Simulation summary

antifluorite magnesium silicide(111) surface, 7.3 Å film | GGA-PBEsol | E$_{surf}$ 0.7 J/m²
Zn$_8$V [I4/mmm] | MS-B86bl | total magnetic moment per atom 0.2 Bohr magnetons per atom
Sc4SiTe3 [I4/mmm] | r²SCAN | density of states within about 0.4 eV of the Fermi energy 0.459 states/eV per atom
PdTiZr(110) surface [P4/mmm], 9.0 Å film | HSE | theoretical band gap 0.0 eV
2H delafossite cuprous aluminate, germanium dopant on a copper site ($\mathrm{Ge_{Cu}}$), 1 in 8 | r²SCAN | cell parameter a 2.833 Å | unit-cell parameter c 11.48 Å | average distance from the dopant site to its 2 nearest neighbors 2.028 Å | relative variation of the volume per atom 0.736 %
Mo$_2$WTaC$_4$(11$\bar{2}$0) surface [P3m1], 5.8 Å film | PET-OMat-S (machine-learned potential) | E$_{surf}$ 3.2 J/m²
CuAg$_4$(100) surface [P4/nmm], 7.1 Å film | MEAM (force field) | E$_{surf}$ 1.0 J/m²
Mg$_6$S$_5$Se(010) surface [C2/m], 11.1 Å film | HSE12s | theoretical E$_g$^dir 2.699 eV
Pd$_3$Fe [I4/mmm], neutral palladium on the iron site ($\mathrm{Pd_{Fe}}$), 32-atom cell, Fe-rich | GGA-PBEsol | ΔE$_f$ 0.3 eV
NbTa$_2$TiC$_4$ [P4/mmm], neutral tantalum on the niobium site ($\mathrm{Ta_{Nb}}$), 32-atom cell, from the pure elements | r²SCAN | ΔE$_f$ -0.1 eV
LiYF$_4$ (yttrium lithium fluoride) [I4$_1$/a], (101) slab, 9.3 Å film | GGA-PBEsol (remark: doubtful: the cell's symmetry or starting geometry may have kept it from a lower structure) | E$_{vac}$ − E$_{VBM}$ 8.1 eV
Al$_5$Ag$_6$ [Cm] | LDA | density of states within about 0.4 eV of the Fermi energy 0.320 states/eV per atom
Cd$_5$S$_2$SeTe$_2$(010) surface [Cm], 4.3 Å film | MACE-MPA-0 (machine-learned potential) | E$_{surf}$ 0.2 J/m²
Ti2WCu [P4/mmm], neutral Ti-on-Cu antisite, 32-atom cell, from the pure elements | r²SCAN+rVV10 | ΔE$_f$ 0.6 eV
Mg3In2Ga [Cmmm], (010) surface, 20.4 Å film | LDA | density of states within about 0.2 eV of the Fermi energy 0.413 states/eV per atom
NbVO$_4$(010) surface [Pbcn], 11.5 Å film | GGA-PBEsol | total magnetic moment per atom 0.3 Bohr magnetons per atom
SnCuYS3 [Ama2] | optB88-vdW | directionally averaged hole effective mass (harmonic mean) 0.802 m_0
SnHgS2 [P3m1], As substituting for S (site 1 of 2), 1 in 18 | r²SCAN | cell parameter a 3.672 Å | unit-cell parameter c 9.526 Å | average distance from the dopant site to its 3 nearest neighbors 2.642 Å | relative variation of the volume per atom -0.977 %
AlPd$_5$Nb [P4/mmm], zinc dopant on a palladium site ($\mathrm{Zn_{Pd}}$) (11-fold site), 1 in 20 | OFR2 | density of states within about 0.4 eV of the Fermi energy 0.705 states/eV per atom
AgAu$_2$ [Fddd], cadmium dopant on a silver site ($\mathrm{Cd_{Ag}}$), 1 in 8 | r²SCAN | substitution energy E$_{sub}$ -0.4 eV
GaCo$_3$Ge$_2$ [P6/mmm], neutral oxygen at an interstitial site ($\mathrm{O_{i}}$), 36-atom cell | GGA-PBEsol | density of states within about 0.4 eV of the Fermi energy 0.795 states/eV per atom | largest on-site spin moment 0.253 Bohr magnetons
ordered Cd$_{0.8}$Zn$_{0.2}$Se(11$\bar{2}$0) surface [R3m], 8.5 Å film | LDA | electron affinity χ 4.5 eV
TaCu$_2$LiSe$_4$ [P$\bar{4}$2m] | GGA-PBEsol | bulk modulus 23 GPa
Mg$_2$Pb$_8$Te$_5$SSe$_4$ [Amm2] | PET-OMat-S (machine-learned potential) (remark: doubtful: the cell and its end members may not have kept one structure) | mixing energy relative to Pb$_4$MgS$_3$Se$_2$ and Pb$_4$MgTe$_3$Se$_2$ in the I4mm structure 14.45 meV per atom